r²SCAN+rVV10 predicts that an individual nickel atom adsorbed on the (111) surface of platinum under an equibiaxial compressive strain of 3% has a distance to the nearest Pt atom (at the easiest hop's saddle) of 2.37 Å, a height above the clean surface's outermost atom (at the easiest hop's saddle) of 1.86 Å, a Bader charge (at the easiest hop's saddle) of 0.56 e and a magnitude of its Hirshfeld spin moment (at the easiest hop's saddle) of 1.31 μB.